[r2SCAN] LaLu3O4Cl4 [I4mm] (remark: doubtful: it includes the strain energy of another functional's geometry): enthalpy of formation = -3.35 eV per atom